DFT results

Al4 Cu1 Pd2 (#123); WC; calculated band gap Eg: 0.0 eV
Sc1 Sr1 Te4 Y1 (#10); GW (G₀W₀@r2SCAN); calculated band gap Eg: 1.7 eV